Simulation summary

Compound, Case, Method, Remark, "Rigid-wall hopping barrier for one step, O staying in its cation tetrahedron [mJ/m²]"
(010) 180° domain wall in orthorhombic Pca21 HfO2, "with the tetragonal pattern kept and the polar layers in register, at +2% biaxial strain across the polar axis", LDA on r2SCAN+rVV10 geometries, "not checked against measurements; may be far too low, as this method favours a form midway through the step", 142.7